Calculated properties

According to transition-state theory on HSE06-D3(BJ)//r2SCAN+rVV10, the reaction C3H9OSi* + H* → C3H10OSi at a full inhibitor layer of (dimethylamino)trimethylsilane (bound by SiMe3(NMe2) + H* → SiC3H9* + C2H7N; 2.8 per nm²) on amorphous SiO2 with 4.1 OH per nm² (1.45 nm² cell) (remark: r2SCAN+rVV10 missed its lab check on layers' densities and losses; a lower path may exist; an unconfirmed saddle; one patch of a glass that a learned potential made; the loss may only thin the layer; the slab has a lower form; with estimated vibrations) has a log10(r_net / s⁻¹) per site at 150 °C, competing reactions neglected of -7.2, a log10(r_net / s⁻¹) per site at 250 °C, competing reactions neglected of -2.5, a log10(r_net / s⁻¹) per site at 350 °C, competing reactions neglected of 0.2 and a log10(r_net / s⁻¹) per site at 450 °C, competing reactions neglected of 2.1. According to transition-state theory on HSE06-D3(BJ)//r2SCAN+rVV10, the reaction [C4H12NSi]* + Ru(tmm)(CO)3 → [C4H12NSi]Ru(tmm)(CO)2* + CO (Ru(tmm)(CO)3 = tricarbonyl(trimethylenemethane)ruthenium) at a full inhibitor layer of bis(dimethylamino)dimethylsilane (bound by SiMe2(NMe2)2 + H* → SiC4H12N* + C2H7N; 2.0 per nm²), less one molecule per cell, on amorphous TiO2 surface bearing 4.1 OH groups per nm² (lateral cell area 1.46 nm², under 10 Pa of gas) (remark: not checked against measurements; an unconfirmed saddle; one patch of a glass that a learned potential made; with estimated vibrations) has a log10(r_net / s⁻¹) per site at 150 °C, competing reactions neglected of -18.0, a log10(r_net / s⁻¹) per site at 250 °C, competing reactions neglected of -14.7 and a log10(r_net / s⁻¹) per site at 350 °C, competing reactions neglected of -12.5. At the transition-state theory on r2SCAN+rVV10 level, the reaction [C4H9S]* + Ru(PhEt)(Et-chd) → [C4H9S]Ru(PhEt)* + Et-chd (Ru(PhEt)(Et-chd) = (1-ethyl-1,4-cyclohexadiene)(ethylbenzene)ruthenium) at a full inhibitor layer of butanethiol (bound by BuSH → C4H9S* + ½ H2; 5.7 per nm²), less one molecule per cell, on bare Ru(0001) (1.57 nm² cell, gas at 10 Pa) (remark: not checked against measurements; a structure isn't fully relaxed; from a constrained structure, not a true saddle; its electronic state is in doubt; the final products' energy is unknown; with estimated vibrations) shows a log10(r_net / s⁻¹) per site at 150 °C, competing reactions neglected of -52.0, a log10(r_net / s⁻¹) per site at 250 °C, competing reactions neglected of -42.1 and a log10(r_net / s⁻¹) per site at 350 °C, competing reactions neglected of -35.4. At the transition-state theory on optB88-vdW//r2SCAN+rVV10 level, the reaction Ru(chd)(CO)3 → Ru(chd)(CO)2* + CO* (Ru(chd)(CO)3 = tricarbonyl(1,3-cyclohexadiene)ruthenium) at a full inhibitor layer of pyridine (bound by pyridine → C5H4N* + ½ H2; 4.5 per nm²) on clean TiN (100) facet (lateral cell area 1.78 nm², under 10 Pa of gas) (remark: not checked against measurements; a by-product's leaving isn't counted; a higher saddle may lie on the way; from a constrained structure, not a true saddle; its electronic state is in doubt; the product can fall back, so it assumes a further step that takes 1 s; with estimated vibrations) shows a log10(r_net / s⁻¹) per site at 150 °C, competing reactions neglected of -25.2, a log10(r_net / s⁻¹) per site at 250 °C, competing reactions neglected of -23.3 and a log10(r_net / s⁻¹) per site at 350 °C, competing reactions neglected of -22.0. At the transition-state theory on rev-vdW-DF2//r2SCAN+rVV10 level, the reaction [C8H20NSi]* + Hf(NMe2)4 → NMe2* + [C8H20NSi]Hf(NMe2)3* (Hf(NMe2)4 = tetrakis(dimethylamido)hafnium) at a full inhibitor layer of butyl(dimethylamino)dimethylsilane (bound by SiMe2(nBu)(NMe2) → SiC8H20N* + ½ H2; 2.0 per nm²) on bare W(110) (1.48 nm² cell, gas at 10 Pa) (remark: not checked against measurements; from a constrained structure, not a true saddle; the final products' energy is unknown; with estimated vibrations) shows a log10(r_net / s⁻¹) per site at 150 °C, competing reactions neglected of -34.2, a log10(r_net / s⁻¹) per site at 250 °C, competing reactions neglected of -28.9 and a log10(r_net / s⁻¹) per site at 350 °C, competing reactions neglected of -25.4. According to transition-state theory on optB88-vdW//r2SCAN+rVV10, the reaction N-H* + Hf(NEtMe)4 → N-Hf(NEtMe)3* + HNEtMe (Hf(NEtMe)4 = tetrakis(ethylmethylamido)hafnium) on amorphous Si3N4 surface with 4.3 NH2 nm⁻² and 4.3 NH nm⁻² (lateral cell area 2.33 nm², under 10 Pa of gas) (remark: r2SCAN+rVV10 missed its lab check on sticking probabilities; its edge-sharing tetrahedra may be unusually reactive; one patch of a glass that a learned potential made; the slab has a lower form) has a log10(r_net / s⁻¹) per site at 150 °C, competing reactions neglected of 4.1, a log10(r_net / s⁻¹) per site at 250 °C, competing reactions neglected of 3.8, a log10(r_net / s⁻¹) per site at 350 °C, competing reactions neglected of 2.7 and a log10(r_net / s⁻¹) per site at 450 °C, competing reactions neglected of 1.7. At the transition-state theory on r2SCAN+rVV10 level, the reaction Hf(NMe2)4 → HfC8H24N4(H)* (in which the surface's O-H bond parts, with what it took from the surface in brackets; Hf(NMe2)4 = tetrakis(dimethylamido)hafnium) at a full inhibitor layer of iodoethane (bound by EtI → C2H5* + I*; 1.7 per nm²), less one molecule per cell, on amorphous HfO2 surface bearing 6.7 OH groups per nm² (lateral cell area 1.19 nm², under 10 Pa of gas) (remark: not checked against measurements; one patch of a glass that a learned potential made; the product can fall back, so it assumes a further step that takes 1 s; with estimated vibrations) shows a log10(r_net / s⁻¹) per site at 150 °C, competing reactions neglected of 4.1, a log10(r_net / s⁻¹) per site at 250 °C, competing reactions neglected of 0.0 and a log10(r_net / s⁻¹) per site at 350 °C, competing reactions neglected of -3.3. At the transition-state theory on optB88-vdW//r2SCAN+rVV10 level, the reaction Hf(OtBu)4 → C16H35HfO4* + H* (by C-H scission; Hf(OtBu)4 = tetrakis(tert-butoxo)hafnium) at a full inhibitor layer of 3-hexyne (bound by hexyne → C6H9* + ½ H2; 2.7 per nm²) on Cu (111), bare (lateral cell area 1.48 nm², under 10 Pa of gas) (remark: not checked against measurements; assumes that the H is carried off; the inhibitors move aside, over an unknown barrier; with estimated vibrations) shows a log10(r_net / s⁻¹) per site at 150 °C, competing reactions neglected of -18.9, a log10(r_net / s⁻¹) per site at 250 °C, competing reactions neglected of -16.3 and a log10(r_net / s⁻¹) per site at 350 °C, competing reactions neglected of -14.6.